DFT results

r²SCAN-L predicts that a LaIrIn$_2$(001) slab (Cmcm) (8.1-Å-thick slab) has a near-Fermi-level density of states (DOS, window half-width ≈ 0.2 eV) of 0.746 states/eV per atom.
HSE gives a film, in (010) orientation, of Co$_2$Pt$_2$NiAl (around 7 Å in thickness, indices relative to the ordered structure's axes, outermost Al exchanged for Cu) a near-Fermi-level density of states (DOS, window half-width ≈ 0.2 eV) of 0.237 states/eV per atom, a spin polarisation in the vicinity of the Fermi level of -4.64 % and a maximum local spin moment of 2.316 Bohr magnetons.
DFT-LDA gives a L21 Rh$_2$CuSn(110) slab (8.7-Å-thick slab) a near-Fermi-level density of states (DOS, window half-width ≈ 0.2 eV) of 0.754 states/eV per atom.
GGA-PBEsol predicts that Ta$_2$WC$_3$ (I4/mmm) has a near-Fermi-level density of states (DOS, window half-width ≈ 0.2 eV) of 0.371 states/eV per atom, a shear modulus (VRH average) of 219.8 GPa, a Young's modulus E in the Hill approximation of 547.3 GPa, a c$_{11}$ of 644.0 GPa, a c$_{12}$ of 289.0 GPa and a c$_{13}$ of 136.2 GPa.